Simulation summary

Within DFT-r2SCAN, Ag₅La₄Ru₂ (P2/m) is found to have an interband ε2 (0.5 eV) of 65, an interband ε2 (0.75 eV) of 43, an interband ε2 (1 eV) of 35, an interband ε2 (1.25 eV) of 29, an interband ε2 (1.5 eV) of 28 and an interband ε2 (2 eV) of 19.

Au₂Sc₂Y (P4/mbm) was studied in DFT-r2SCAN, where its interband ε2 (0.5 eV) equals 63, its interband ε2 (0.75 eV) equals 48, its interband ε2 (1 eV) equals 48, its interband ε2 (1.25 eV) equals 39, its interband ε2 (1.5 eV) equals 28 and its interband ε2 (2 eV) equals 14.

Within DFT-r2SCAN, BiGe₃La₂Pt₄ (P-4m2) is found to have an interband ε2 (3 eV) of 9.7 and an interband ε2 (5 eV) of 9.5.

Within DFT-r2SCAN, MoTa₅ (P2/m) is found to have an interband ε2 (3 eV) of 17 and an interband ε2 (5 eV) of 16.

HfCr2Al4 (I4/mmm) was studied in DFT-r2SCAN, where its interband ε2 (3 eV) equals 18 and its interband ε2 (5 eV) equals 11.

BaCa₂LaNi (P4/mmm) was studied in DFT-r2SCAN, where its interband ε2 (0.5 eV) equals 48, its interband ε2 (0.75 eV) equals 32, its interband ε2 (1 eV) equals 26, its interband ε2 (1.25 eV) equals 21, its interband ε2 (1.5 eV) equals 17 and its interband ε2 (2 eV) equals 15.

Within DFT-r2SCAN, Ca₂Pt₄Sn₃Zn (P-4m2) is found to have an interband ε2 (0.5 eV) of 91, an interband ε2 (0.75 eV) of 46, an interband ε2 (1 eV) of 31, an interband ε2 (1.25 eV) of 22, an interband ε2 (1.5 eV) of 20 and an interband ε2 (2 eV) of 9.2.

Within DFT-r2SCAN, Mg₂PdSc (F-43m) is found to have an interband ε2 (0.5 eV) of 36, an interband ε2 (0.75 eV) of 48, an interband ε2 (1 eV) of 36, an interband ε2 (1.25 eV) of 18, an interband ε2 (1.5 eV) of 11 and an interband ε2 (2 eV) of 13.